Calculated properties

1. RbVP2S7 (C2, No. 5), neutral vanadium self-interstitial, 33-atom simulation cell: PBEsol net magnetic moment of the simulation cell (spin only) 5 μ_B, maximum site-projected spin moment 1.613 μ_B
2. LaIrPdGa2 (P4/nmm, No. 129): PET-OMAD-S (machine-learned potential) (remark: doubtful: it relaxed to a cell whose proportions differ from the given one's by over 8%) modulus of rigidity (Hill average) 9.01 GPa, Hill-averaged Young's modulus 26.35 GPa, elastic tensor component C11 123.8 GPa, elastic tensor component C12 102.8 GPa, elastic tensor component C13 114.1 GPa, elastic tensor component C33 149.0 GPa
3. ordered Cd0.5Hg0.5Se (Cm, No. 8): mBEEF (remark: doubtful: it includes the strain energy of another functional's geometry) enthalpy of formation -0.4 eV atom⁻¹
4. Sr8RuIrO12 (R-3, No. 148): optB88-vdW (remark: doubtful: it includes the strain energy of another functional's geometry) enthalpy of formation -2.8 eV atom⁻¹
5. Mn2FeGa (P4/mmm, No. 123), neutral Mn-on-Ga antisite, 32-atom cell, μ_i = μ_i(pure element): PBEsol (remark: doubtful) formation enthalpy 0.5 eV
6. Ba2AgO3 (Immm), Na substituting for Ag, 1 in 5: mBEEF average DOS within approximately ±0.4 eV of the Fermi level 0.106 states/eV per atom
7. Rh6NiAl5 (Cmmm, No. 65), In-for-Al substitution (site 1 of 3), substitution level 1/15: HSE06 average DOS within approximately ±0.4 eV of the Fermi level 0.140 states/eV per atom, spin polarization near the Fermi level -10.07 %, net magnetic moment of the simulation cell (spin only) 5.425 μ_B, maximum site-projected spin moment 1.412 μ_B
8. wurtzite MgTe (P63mc), Se substituting for Mg, 1 in 18: HSE06 lattice constant a 4.561 Å, unit-cell edge length c 7.567 Å, average distance from the dopant site to its 4 nearest neighbors 3.014 Å, atomic volume change ΔΩ/Ω_0 0.946 %
9. LaAuS2 (Pmma, No. 51), neutral Au vacancy defect, 32-atom cell, μ_i = μ_i(pure element): MACE-MPA-0 (machine-learned potential) formation enthalpy 0.8 eV
10. ordered La2Te2.75S0.25 (C2, No. 5): HSE06 enthalpy of formation -1.8 eV atom⁻¹
11. BaScSi (P4/nmm), (101) surface, 8.0 Å film: PBEsol electron work function 3.5 eV
12. RbSr2TaO5 (Immm), (010) surface, 12.5 Å film: HSE06 mean distance to the closest neighbouring atom 2.174 Å, geometric slab thickness excluding atomic radii 11.57 Å, shortest interatomic contact 1.910 Å